{"compound": "RbTlSc2S4", "space_group": "P-6m2", "method": "DD-RSH-CAM", "calculated minimum direct energy gap [eV]": 3.738}
{"compound": "SrAg4Sn", "space_group": "F-43m", "method": "r2SCAN", "K_0 [GPa]": 70}
{"compound": "AlBiO3", "space_group": "C2/m", "system": "+2% biaxial strain parallel to (001), zero out-of-plane strain", "method": "r2SCAN", "remark": "doubtful", "hole effective mass m_h* harmonically averaged over directions [m_0]": 2.155}
{"compound": "LaAuCdAs2", "space_group": "P3m1", "method": "vdW-DF2", "mean density of states in a window of roughly ±0.2 eV centred on E_F [states/eV per atom]": 0.054, "shear modulus (VRH average) [GPa]": 17.84, "E_VRH [GPa]": 46.76, "C11 [GPa]": 87.10, "C12 [GPa]": 41.86, "C13 [GPa]": 19.08}